With r2SCAN+rVV10, we obtain for Y-Mo co-doped m-HfO2 (P21/c), 12.5 cat% Y and 6.25 cat% Mo (fully relaxed Hf26Y4Mo2O64 supercell, one special quasi-random structure) (remark: not checked against measurements) a shortest edge of the pseudocubic cell of 5.118 Å, a middle edge of the pseudocubic cell of 5.213 Å and a longest edge of the pseudocubic cell of 5.269 Å.

Calculations on an O atom (bonded to 2 In and 2 Zn; 3.45 Å from the defect) at an O vacancy with one H 2.0 Å away (charge -1; as H on metal; the missing O was bonded to 1 In, 1 Ga and 1 Zn; the metals nearest to the vacant site are Zn at 1.6 Å, Ga at 1.7 Å, In at 2.3 Å, Zn at 3.4 Å and In at 3.4 Å) in amorphous oxide with a metal composition of In:Ga:Zn = 5:1:6 with LAK on r2SCAN geometries (remark: such values missed their lab check; a learned potential made the glass; it may ionize in a larger cell; metals trap two of the electrons, and in HSE06 such forms are almost never as stable as charge +1) yield a quadrupole coupling C_Q of ¹⁷O of 2.32 MHz.

Calculations on Ni on Al's site in GaAl3P4 (P-43m) (an ordered alloy) with HSE06 (remark: less sure for a partly filled d or f shell; a charge may not be stable; this method missed its lab check) yield a transition level above valence band (-1/-2) of 2.12 eV and a transition level below conduction band (-1/-2) of 0.18 eV.

With PBEsol, we obtain for Cu substituting for Al at the coincidence interface of RuAl(110) with Ta-terminated WC-type TaN(0001) (one solute atom per 1.51 nm², matched at 6:10 surface cells, rotated by 24.7°, TaN strained by 1.6% and -0.5%) (remark: not checked against measurements; an idealized interface, with no sites tried inside the TaN) a segregation energy from a substitutional site in bulk RuAl (negative if bound) (most stable site) of -0.46 eV.

With r2SCAN, we obtain for K incorporated on the Si sublattice in Pd2Si (P-62m) (lowest-energy inequivalent site) (remark: not checked against measurements) a solution energy (against bulk K and bulk Si) of 3.35 eV.

Calculations on Pd incorporated on the Ti sublattice in rutile TiO2 (P4_2/mnm) (charge +1, spin 1/2, about C1 symmetry, nucleus: Ti with 6 O at 1.89 to 2.04 Å, 4.57 Å from the atom with the most spin) with DD-PBE0 on HSE06 geometries (remark: a lower, rearranged state exists) yield a net spin on the atom (in its Voronoi cell) of -0.001 electrons.

With rev-vdW-DF2, we obtain for the band of the bend of OH bonded to Si (mixed with the Si-O stretch of OH bonded to Si; motion of the slab's own bonds; one mode per cell) at the reacting site after the step O-MoOCl3* + H2S → O-MoOCl2(SH)* + HCl (earlier: MoOCl4 binds at O-H and loses Cl as HCl) on α-cristobalite SiO2(101) surface with 4.9 single silanol groups per nm² (in-plane cell area of 1.6 nm²) (remark: not checked against measurements; the product may have lower forms; less sure, as it couples to atoms that were held) an infrared intensity (per cell, field normal to the surface) of 36 km/mol.

With ωB97M-V//ωB97X-D3(BJ), we obtain for C2H4 loss from the weakly bound gas-phase complex Cr(C2H4)(CO)5⁻ to give Cr(CO)5⁻ (remark: not checked against measurements) a dissociation energy at 0 K of 0.09 eV.